## LiMg₁₄Sn in Amm2, neutral vacancy on the Mg sublattice (site 6 of 7), simulation box of 32 atoms
PW91 results
density of states within about 0.4 eV of the Fermi level: 0.397 states/eV per atom

## NiCu in P4/nmm, neutral vacancy on the Ni sublattice, simulation box of 32 atoms
DFT (PBEsol) results
density of states within about 0.4 eV of the Fermi level: 0.949 states/eV per atom
spin polarisation near the Fermi level: -38.88 %
largest spin moment on one atom: 0.449 μB

## InGaTe2 in R-3m
DFT (PBEsol) results
density of states within about 0.4 eV of the Fermi level: 0.423 states/eV per atom

## Ru4GeB in P4mm
optB86b-vdW results
density of states within about 0.4 eV of the Fermi level: 0.837 states/eV per atom